Simulation summary

Calculations on PdBr2 (space group C2/c, no. 15) (600 K) with r2SCAN+rVV10 yield an intragrain lattice thermal conductivity along a for a grain size of 100 nm of 0.35 W/(m·K), an intragrain lattice thermal conductivity along b for a grain size of 100 nm of 0.31 W/(m·K) and a c-axis lattice thermal conductivity of a single 100 nm grain of 1.7 W/(m·K).